Simulation summary

We ran HSE06-D3(BJ)//r2SCAN+rVV10 on the reaction Hf(C2H5)* + F* + Zn(C2H5)2(g) → Hf(C2H5)2* + ZnF(C2H5)(g) at a top Hf atom (originally bonded to 5 F and 1 O) on amorphous HfO2 film surface carrying 6.7 fluorine atoms per nm² (1.19 nm² cell) (remark: not checked against measurements; a state may be metastable; one patch of a glass that a learned potential made; the surface is metastable, as it has a lower form) and found that its reaction energy for uptake of the ligand is 1.33 eV.